Calculated properties

Formula, Symmetry, Case, Functional, Remark, Result, experiment
indium gallium aluminum antimonide InGaAlSb3, "Imm2, no. 44", "neutral Sb_i center, 30-atom cell", DFT (PBEsol), doubtful, net spin magnetic moment per cell 0.163 μ_B; maximum site-projected spin moment 0.016 μ_B, -
molybdenum cobalt boride MoCo2B4, "Immm, no. 71", "(001) surface, 18.6 Å film", DFT (r2SCAN), doubtful: it includes the strain energy of another functional's geometry, E_surf 2.54 J m⁻², -
Hg6 Se1 Te5, "P3m1, no. 156", "neutral Vac_Hg center (site 2 of 6), 36-atom cell, from the pure elements", PBEsol+D3(BJ), doubtful: it includes the strain energy of another functional's geometry, E_f 1.72 eV, -
Cs2SnI6, Fm-3m, "(111) surface, 20.9 Å film", DFT (LDA), -, E_surf 0.12 J m⁻², -
Ge3 Si1 Sn2, "Imm2, no. 44", "(100) surface, 6.3 Å film, hydrogen-capped", PET-OMAD-S (machine-learned potential), -, surface energy γ relative to the bulk crystal and gas-phase H2 0.325 J m⁻², -
Al1 As2 Ga2 P1, "Imm2, no. 44", "(010) surface, 17.8 Å film", DFT (LDA), -, CBM depth below vacuum 4.40 eV, -
rock-salt lithium chloride, -, -, GW (G0W0@PBE), -, theoretical electronic band gap 8.77 eV, "band gap = 9.5 eV (rock-salt, approximate)"
Cd2Zn3Se2Te3, R3m, -, Stillinger-Weber (force field), -, Hill shear modulus 24.67 GPa; isotropic Young's modulus in the Voigt–Reuss–Hill (VRH) scheme 64.36 GPa; elastic constant C11 85.33 GPa; elastic constant C12 37.44 GPa; elastic constant C13 37.29 GPa; elastic constant C33 100.8 GPa, -
C7 Si6 Sn1, "R3m, no. 160", -, PBE+D3, doubtful: it includes the strain energy of another functional's geometry, formation energy 0.00 eV atom⁻¹, -
cadmium mercury selenide CdHgSe2, "P3m1, no. 156", "(11-20) surface, 4.4 Å film", DFT (LDA), -, CBM depth below vacuum 4.32 eV, -
Ge2 Si1 Sn3, "Imm2, no. 44", -, DFT (PBEsol), -, ρ_calc 5.246 g cm⁻³; ⟨d_NN⟩ 2.587 Å; lattice parameter along the a axis 4.267 Å; b 4.292 Å; lattice parameter c 18.30 Å; average distance between Ge and its 4 nearest neighbours 2.548 Å, -
Cd1 S1 Se1 Zn1, "Cm, no. 8", "Tl_Cd center (next to 4 Se), under +1.5% of biaxial strain in the (11-20) plane (on the ordered crystal's own axes), 12.5% Tl", DFT (LDA), -, lattice parameter along the a axis 7.008 Å; b 3.954 Å; lattice parameter c 13.46 Å; average nearest-neighbor distance at the 4-coordinate dopant site 2.730 Å; volumetric strain based on volume per atom 0.681 %, -
indium monobismuthide, "P4/nmm, no. 129", "(100) surface, 12.4 Å film", DFT (PBE), -, ⟨d_NN⟩ 3.225 Å; z_max − z_min of the slab's atomic positions 9.939 Å; shortest interatomic distance d_min 3.173 Å, -
Ge5SiN8, R-3m, "neutral N vacancy (next to 4 Ge), 28-atom cell, from the pure elements", DFT (PBE), doubtful: it includes the strain energy of another functional's geometry, E_f 2.34 eV, -
C49 TiSi2, Cmcm, "(001) surface, 7.1 Å film", PET-OMat-S (machine-learned potential), -, E_surf 1.66 J m⁻², -
C1 Hf1 N2 Ti2, "I4/mmm, no. 139", -, SCAN, -, mean density of states in a window of roughly ±0.4 eV centred on E_F 0.359 states/eV per atom, -
Ge1 S2 Sn1, -, "Al_Sn center in a sheet, 25% Al", HSE06@PBE, doubtful, theoretical widest band gap in the vicinity of the Fermi level 0.650 eV, -
CaMoO4, I41/a, "(001) surface, 5.5 Å film", DFT (r2SCAN), -, CBM depth below vacuum 3.60 eV, -
intermetallic Mn2FeCo3Ni6, "Pmm2, no. 25", "Li_Ni center (site 5 of 6), 8.33% Li", DFT (PBE), -, lattice parameter along the a axis 3.566 Å; b 3.527 Å; lattice parameter c 10.74 Å; average nearest-neighbor distance at the 12-coordinate dopant site 2.529 Å; volumetric strain based on volume per atom 0.207 %, -
AuAgIn, F-43m, "(110) surface, 9.0 Å film", DFT (PBEsol), -, mean density of states in a window of roughly ±0.2 eV centred on E_F 0.445 states/eV per atom, -
intermetallic AgAl3, "C2/m, no. 12", "Au_Ag center, 1 in 9", DFT (PBEsol), doubtful, mean density of states in a window of roughly ±0.4 eV centred on E_F 0.313 states/eV per atom, -
Se1 Te3 W2, "Pm, no. 6", "isolated sheet, 1 layer", PBE+D3(BJ), -, energy of cleavage 0.63 J m⁻², -
zirconium lead silicide Zr2PbSi, "Pmn21, no. 31", "(100) surface, 8.0 Å film", DFT (LDA), doubtful: it includes the strain energy of another functional's geometry, E_surf 1.62 J m⁻², -
scandium gallium aluminum nitride Sc2GaAlN4, "P3m1, no. 156", "(11-20) surface, 5.0 Å film", DFT (PBEsol), -, CBM depth below vacuum 2.70 eV, -
Sn2SSe3, P21/m, "sheet, 1 layer", PBE0@PBE, -, theoretical E_g (direct) 2.344 eV, -
intermetallic PtNiCu2, "Cm, no. 8", "(010) surface, 5.3 Å film", BLYP, -, magnetization M 0.16 Bohr magnetons per atom, -
GaAl5P2As4, Cm, -, DFT (PBE), -, formation energy -0.50 eV atom⁻¹, -
niobium tungsten sulfide NbWS4, "P-6m2, no. 187", "Cr_Nb center, 1 in 4", PBE+D3(BJ), -, mean density of states in a window of roughly ±0.4 eV centred on E_F 0.301 states/eV per atom; degree of spin polarisation around E_F -20.70 %; net spin magnetic moment per cell 0.788 μ_B; maximum site-projected spin moment 0.916 μ_B, -
caesium hexafluoromanganate(IV), "Fm-3m, no. 225", "neutral Vac_Cs center, 36-atom cell, from the pure elements", DFT (PBEsol), -, E_f 5.93 eV, -
intermetallic TiCu2Al, "P4mm, no. 99", "(110) surface, 4.1 Å film", PET-OMAD-S (machine-learned potential), -, E_surf 1.69 J m⁻², -
In3NPAs, P3m1, "(11-20) surface, 8.0 Å film", DFT (PBE), doubtful: it includes the strain energy of another functional's geometry, E_surf 0.36 J m⁻², -
delafossite CuGaO2, R-3m, "(11-20) surface, 8.9 Å film", B3LYP+D3(BJ), -, ionization energy 5.68 eV, -